K1 P1 Pd1 S4(112) slab (P42/mnm), top layer half a layer of P, then S, from the bulk band edges / r2SCAN+rVV10 / CBM depth below vacuum 3.90 eV
Si2ON2 (Cmc21), (100) surface, ending in half a plane of O over Si, from the bulk band edges / hybrid DFT (HSE06) / CBM depth below vacuum 4.70 eV
monoclinic CaGe2O5(100) slab, top layer O, then O and CaGe2O, from the bulk band edges / hybrid DFT (HSE06) / CBM depth below vacuum 3.40 eV
As2 O6 Sr1(10-10) slab (P63/mcm), top layer half a layer of SrO2, then As, from the bulk band edges / DFT (r2SCAN) / CBM depth below vacuum 3.02 eV
C4H14F2N2O10P2U2(001) slab (P-1), top layer H (out of NHF), then NF (out of NHF) and H, from the bulk band edges / r2SCAN+rVV10 / CBM depth below vacuum 3.77 eV
Hg3ZnS4 (P-43m), (110) surface, ending in HgZnS2 over S, from the bulk band edges / r2SCAN+rVV10 / CBM depth below vacuum 5.50 eV
C4H14Br4N2Pb(001) slab (P-1), top layer half a layer of Pb, then 2 Br, 2 H, 2 H and 2 N, from the bulk band edges / r2SCAN+rVV10 / CBM depth below vacuum 2.33 eV
monoclinic LaSc3(BO3)4(11-1) slab (C2/c), top layer 3 O, then ScO, from the bulk band edges / DFT (r2SCAN) / CBM depth below vacuum 1.96 eV
Cs3 F6 N3 O9 Sb2(100) slab (C2/c), top layer O, then O and CsNF, from the bulk band edges / DFT (r2SCAN) / CBM depth below vacuum 2.76 eV
NaMgF3 (Pnma), (001) surface, ending in 2 F over F, from the bulk band edges / DFT (r2SCAN) / CBM depth below vacuum 0.99 eV
C1 Mg1 N2(01-12) slab (R-3m), top layer N, then MgC, from the bulk band edges / DFT (r2SCAN) / CBM depth below vacuum 1.34 eV
nitratine (NaNO3) (R-3c), (10-11) slab, top layer half a layer of NaO2, then NO, from the bulk band edges / hybrid DFT (HSE06) / CBM depth below vacuum 2.52 eV
orthorhombic SrSnO3(010) slab (Pnma), top layer O, then Sn, from the bulk band edges / hybrid DFT (HSE06) / CBM depth below vacuum 3.35 eV
Cr1 O7 Rb1 V2(11-2) slab (P2/c), top layer half a layer of O, then half a layer of O and O, from the bulk band edges / r2SCAN+U / CBM depth below vacuum 4.72 eV
O13 Sr5 V3(10-11) slab (P63/m), top layer half a layer of O, then half a layer of Sr, O, half a layer of O and SrVO, from the bulk band edges / hybrid DFT (HSE06) / CBM depth below vacuum 3.54 eV
chalcostibite-type CuSbSe2(102) slab, top layer Se, then 2 Cu, from the bulk band edges / hybrid DFT (HSE06) / CBM depth below vacuum 4.02 eV; vs expt.: CuSbSe2 (Pnma): electron affinity = 3.84 eV (hydrazine solution-processed film, from valence band edge plus gap)